Simulation summary

DFT (r2SCAN) gives Y2MnC2 (space group Pnma) a minimum Mn–C interatomic distance of 1.79 Å and a minimum Y–C interatomic distance of 2.44 Å.